formula  method  remark  harmonic free energy of adsorption at 10 Pa and 200 °C [eV]  harmonic free energy of adsorption at 10 Pa and 300 °C [eV]  harmonic free energy of adsorption at 10 Pa and 400 °C [eV]
CH3NCH2/CoAl(110) with mixed Al/Co termination  r²SCAN+rVV10//rev-vdW-DF2  the same calculation in rev-vdW-DF2 missed its lab check on binding energies; the slab's lower magnetic state isn't used  -1.01  -0.73  -0.45